Q: What does r2SCAN+rVV10 give for TaBr5 adsorbed on the α-cristobalite SiO2 (101) surface (4.9 single silanols nm⁻²) (coverage 0.61 per nm², intact) (remark: this method missed its lab check)?
A: The adsorption energy (negative if bound) is -1.11 eV.